{"compound": "Al₆Ga₃In₂ScP₁₂", "space_group": "P1", "method": "LDA", "formation energy referenced to the Pm phases of InGaAl₂P₄ and ScGaAl₂P₄ [meV atom⁻¹]": -0.185, "hole effective mass (harmonic mean over directions) [mₑ]": 0.440}
{"compound": "Al₄Ga₂InScP₈", "space_group": "Pm", "method": "rSCAN", "remark": "doubtful: it includes the strain energy of another functional's geometry", "formation energy referenced to the Pm phases of InGaAl₂P₄ and ScGaAl₂P₄ [meV atom⁻¹]": -0.190}
{"compound": "Al₆Ga₃InSc₂P₁₂", "space_group": "P1", "method": "HSE06", "remark": "doubtful: it includes the strain energy of another functional's geometry", "formation energy referenced to the Pm phases of InGaAl₂P₄ and ScGaAl₂P₄ [meV atom⁻¹]": 0.201}